First-principles data

MACE-MPA-0 (machine-learned potential) run on Zn5S3SeTe [R3m] finished: shear modulus (Hill average) = 24.66 GPa, Young's modulus (Hill average) = 64.63 GPa, elastic constant C11 = 94.14 GPa, elastic constant C12 = 38.26 GPa, elastic constant C13 = 33.51 GPa, elastic constant C33 = 113.0 GPa
MACE-MPA-0 (machine-learned potential) run on trigonal Ag2ZnGa2 [P-3m1] finished: shear modulus (Hill average) = 12.53 GPa, Young's modulus (Hill average) = 35.26 GPa, elastic constant C11 = 84.91 GPa, elastic constant C12 = 50.92 GPa, elastic constant C13 = 46.66 GPa, elastic constant C33 = 110.2 GPa
PBEsol run on monoclinic BeZnTeS [Pm] finished: shear modulus (Hill average) = 36.75 GPa, Young's modulus (Hill average) = 93.18 GPa, highest zone-centre vibration of the computed cell = 524.0 cm⁻¹, energy of mixing from BeZnTe2 and BeZnS2 in the Pmn21 structure = 78.49 meV/atom, Poisson's ratio (Hill average) = 0.268, longitudinal speed of sound in a polycrystal = 4.940 km/s
PET-OMat-S (machine-learned potential) run on FeCu2Zn4 [I4/mmm] finished: shear modulus (Hill average) = 17.08 GPa, Young's modulus (Hill average) = 48.13 GPa, elastic constant C11 = 154.8 GPa, elastic constant C12 = 22.48 GPa, elastic constant C13 = 84.01 GPa, elastic constant C33 = 111.1 GPa
PET-OMAD-S (machine-learned potential) run on cubic LaSn3P4 [Pm-3m] finished: shear modulus (Hill average) = 21.49 GPa, Young's modulus (Hill average) = 58.39 GPa, highest zone-centre vibration of the computed cell = 288.9 cm⁻¹, Poisson's ratio (Hill average) = 0.358, longitudinal speed of sound in a polycrystal = 4.180 km/s, transverse speed of sound in a polycrystal = 1.964 km/s
PET-OMAD-S (machine-learned potential) run on orthorhombic V3MoSi2 [Cmmm] finished: shear modulus (Hill average) = 70.60 GPa, Young's modulus (Hill average) = 189.0 GPa, Poisson's ratio (Hill average) = 0.339, longitudinal speed of sound in a polycrystal = 6.710 km/s, transverse speed of sound in a polycrystal = 3.313 km/s, elastic Debye temperature = 469.5 K
PBEsol run on cubic LiCaIrH6 [F-43m] finished: shear modulus (Hill average) = 29.78 GPa, Young's modulus (Hill average) = 74.52 GPa, elastic constant C11 = 93.32 GPa, elastic constant C12 = 28.15 GPa, elastic constant C44 = 28.05 GPa
PET-OMat-S (machine-learned potential) run on Ga4BAs3Sb2 [Cm] finished: shear modulus (Hill average) = 38.68 GPa, Young's modulus (Hill average) = 95.57 GPa, Poisson's ratio (Hill average) = 0.235, Vickers hardness (empirical estimate) = 5.841 GPa, longitudinal speed of sound in a polycrystal = 4.593 km/s, transverse speed of sound in a polycrystal = 2.702 km/s
PBEsol run on monoclinic Be2Ge2P3Sb [C2] finished: shear modulus (Hill average) = 56.40 GPa, Young's modulus (Hill average) = 136.8 GPa, Poisson's ratio (Hill average) = 0.213, longitudinal speed of sound in a polycrystal = 6.111 km/s, transverse speed of sound in a polycrystal = 3.690 km/s
rVV10 run on Al4Se4BrClI2 [P1] finished: shear modulus (Hill average) = 8.33 GPa, Young's modulus (Hill average) = 21.32 GPa, Poisson's ratio (Hill average) = 0.280
PBEsol run on monoclinic Na2YBiTe4 [P2/m] finished: shear modulus (Hill average) = 17.86 GPa, Young's modulus (Hill average) = 44.89 GPa, Poisson's ratio (Hill average) = 0.257, longitudinal speed of sound in a polycrystal = 3.109 km/s, transverse speed of sound in a polycrystal = 1.779 km/s
PET-OMat-S (machine-learned potential) run on ZrMoN [P31m] finished: shear modulus (Hill average) = 103.5 GPa, Young's modulus (Hill average) = 267.9 GPa, elastic constant C11 = 359.7 GPa, elastic constant C12 = 125.3 GPa, elastic constant C13 = 161.2 GPa, elastic constant C33 = 338.6 GPa
PBEsol run on monoclinic Ag2B2S3Se [C2] finished: shear modulus (Hill average) = 17.23 GPa, Young's modulus (Hill average) = 48.76 GPa, Poisson's ratio (Hill average) = 0.415, longitudinal speed of sound in a polycrystal = 4.762 km/s, transverse speed of sound in a polycrystal = 1.811 km/s, elastic Debye temperature = 241.2 K
MACE-MPA-0 (machine-learned potential) run on tetragonal LaOs2Al2B [P4/mmm] finished: shear modulus (Hill average) = 84.90 GPa, Young's modulus (Hill average) = 215.5 GPa, elastic constant C11 = 323.4 GPa, elastic constant C12 = 101.3 GPa, elastic constant C13 = 77.77 GPa, elastic constant C33 = 253.9 GPa
rVV10 run on monoclinic ordered GeI0.75Br1.25 [Cm] finished: shear modulus (Hill average) = 9.61 GPa, Young's modulus (Hill average) = 24.74 GPa, highest zone-centre vibration of the computed cell = 175.6 cm⁻¹, energy of mixing from GeI2 and GeBr2 in the P-3m1 structure = 6.122 meV/atom, Poisson's ratio (Hill average) = 0.286
PBEsol+D4 run on trigonal Rb6OTe2 [P-3m1] finished: shear modulus (Hill average) = 10.14 GPa, Young's modulus (Hill average) = 25.34 GPa, elastic constant C11 = 31.91 GPa, elastic constant C12 = 8.11 GPa, elastic constant C13 = 10.83 GPa